one W atom on free-standing monolayer 1T-TiS2 with one S vacancy in the upper face, at its deepest site | r²SCAN+rVV10 (remark: the spin state depends on the k-mesh) | Hirshfeld magnetic moment of W 0.53 μB | N↑ − N↓ 0 μB
single tungsten adatom on suspended monolayer TaS2 (1H polytype) without defects, at the lowest-energy site | rev-vdW-DF2 | Hirshfeld magnetic moment of W 0.00 μB | N↑ − N↓ 0 μB